Simulation summary

tetragonal silver telluride Ag₁₀Te (I4/mmm) | r2SCAN+rVV10 | enthalpy of formation: 0.02 eV atom⁻¹
monoclinic ordered In₀.₂Al₀.₈N (Cc) | HSE | enthalpy of formation: -1.16 eV atom⁻¹
La6Ac2O10NF (P2/m) | r²SCAN | enthalpy of formation: -3.50 eV atom⁻¹
monoclinic Li₂Ca₂MgSiN₄ (P2₁/m) | r²SCAN | enthalpy of formation: -1.08 eV atom⁻¹
orthorhombic AgAsO₂F₂ (Cmmm) | r²SCAN | enthalpy of formation: -1.45 eV atom⁻¹
K2GeO3 (Cmc21) | HSE | enthalpy of formation: -1.79 eV atom⁻¹
orthorhombic Th₃C₄As (I222) | r2SCAN+rVV10 | enthalpy of formation: -0.58 eV atom⁻¹
monoclinic indium gallium tin phosphide In₁₃Ga₁₄Sn₂P₂₇ (Pm) | r2SCANh | enthalpy of formation: -0.40 eV atom⁻¹
rhombohedral MgNiAl₆Nb₂V₆O₃₂ (R3) | r2SCAN+rVV10 | enthalpy of formation: -2.63 eV atom⁻¹
monoclinic mercury cadmium platinum oxide Hg₈Cd₇PtO₁₆ (P2₁/c) | HSE | enthalpy of formation: -0.61 eV atom⁻¹
Sc4Se4S (I4/m) | r²SCAN | enthalpy of formation: -1.98 eV atom⁻¹
monoclinic SnTa₂SeS₄ (P2₁/c) | r2SCAN+rVV10 | enthalpy of formation: -1.02 eV atom⁻¹
orthorhombic intermetallic Cs₂CuBi (Cmcm) | r2SCAN+rVV10 | enthalpy of formation: -0.32 eV atom⁻¹
rhombohedral calcium copper sulfide CaCu₄S₃ (R3̄m) | r²SCAN | enthalpy of formation: -0.74 eV atom⁻¹
hexagonal TaSi₂N₄ (P6₃/mmc) | r²SCAN | enthalpy of formation: -1.19 eV atom⁻¹
orthorhombic magnesium zirconium nitride Mg₂Zr₅N₈ (F222) | r²SCAN | enthalpy of formation: -1.66 eV atom⁻¹
trigonal nickel silicide Ni₃₁Si₁₂ (P321) | r²SCAN | enthalpy of formation: -0.47 eV atom⁻¹ [observed: formation enthalpy = -1850 kJ/mol, or -0.4459 eV/atom]
monoclinic BeGe₂₀Si₁₀N₄₀ (Pm) | r²SCAN | enthalpy of formation: -0.52 eV atom⁻¹
orthorhombic cadmium indium tin nitride CdIn₂SnN₄ (Pmc2₁) | r²SCAN | enthalpy of formation: 0.01 eV atom⁻¹
trigonal yttrium tin selenide Y₃SnSe₂ (P3̄m1) | r²SCAN | enthalpy of formation: -1.62 eV atom⁻¹
hexagonal intermetallic Li₂In (P6/mmm) | r²SCAN | enthalpy of formation: -0.33 eV atom⁻¹
trigonal manganese cobalt germanide Mn₄CoGe₃ (P3̄1m) | r²SCAN | enthalpy of formation: -0.18 eV atom⁻¹
orthorhombic SrMgSiO₄ (Pnma) | r²SCAN | enthalpy of formation: -3.18 eV atom⁻¹
Y5Rh2Bi (I4/mcm) | r²SCAN | enthalpy of formation: -0.77 eV atom⁻¹